Computed values

We ran r2SCAN+rVV10 on C₁₂H₁₇N₃O₂ in P-1, #2 and found that its me* at 13° from b is 1.6 m_e and its effective mass of electrons at an angle of 5° to [111] is 5.7 m_e.